Simulation summary

Compound; Space group; Case; Method; Remark; Result
Ba2ZnAsN; P4/mmm; -; r2SCAN+rVV10; -; volume 25.0 A^3/atom
In knock-out event in GaAs at +1.5% lattice strain; -; -; VASP (LDA); -; "displacement threshold energy 10.1 eV; Frenkel pair formation energy 4.63 eV; recombination barrier 0.304 eV; defect-pair relaxation volume -2.47 Å³"
LiLaTe2; I41/amd; -; r2SCAN+rVV10; -; net magnetization 0.00 μB/atom
Rh6PbGe4; P-6m2; (20-21) surface; learned potential, on a structure that it relaxed and DFT didn't; -; "MLIP adsorption energy E_ads of N at the MLIP-relaxed geometry -0.23 eV; MLIP adsorption energy E_ads of O at the MLIP-relaxed geometry 0.50 eV; nitrogen adsorption energy minus oxygen adsorption energy with structures relaxed and evaluated by a machine-learning potential -0.72 eV"
Cr23C6-type Co23B6; -; -; DFT-r2SCAN; -; "ρ_calc 8.45 g/cm³; E_compound − E_competing phases 34 meV atom⁻¹; cohesive energy Ec 5.11 eV per atom; electronic DOS g(EF) 0.78 per eV per atom"
LiCo2Ge; Fm-3m; -; DFT-r2SCAN; -; "largest atomic magnetic moment 0.60 μB; magnetization 0.00 T; absolute spin polarisation at the Fermi level 0.0 %; ferromagnetic stabilization energy relative to the lowest competing magnetic order -6 meV per magnetic atom"
Ir Σ5(210) CSL boundary with two atoms of zirconium; -; -; DFT-PBE; -; "separation work 4.84 J/m^2; grain boundary segregation energy -1.33 eV per solute; embrittlement potency -0.216 eV per solute; segregation energy of the most weakly bound solute -1.39 eV"
TlMo6S8; R-3; -; DFT-r2SCAN; the magnetic order is undecided; net magnetization 0.08 μB/atom
Ba2HfSe4; I4/mmm; -; DFT-HSE06; -; calculated electronic band gap 1.16 eV
B19 WIr(011) surface; -; -; DFT-PBE; -; work function 4.72 eV
WB2P4; P63mc; (0001) surface; DFT-r2SCAN; -; surface energy σ 1.58 J/m^2
beta-HfNBr; R-3m; (0001) surface; r2SCAN+D4; -; surface energy σ 0.09 J/m^2
TiRe4OsN2(10-10) surface; P-3m1; -; DFT-r2SCAN; -; work function 4.92 eV
Si: the Si(001) surface with 2 Sn and 2 H added, structure 74e291; -; -; our DFT code (PBEsol); -; ΔE vs. initial structure -2.81 eV
Cs2Pt3Ge4; Ibam; -; r2SCAN+rVV10; -; ΔEf -0.42 eV per atom
+1% strained Cu(111) at 500 Pa and 300 °C; -; -; RPBE; counted from water less hydrogen; ΔE_O 0.99 eV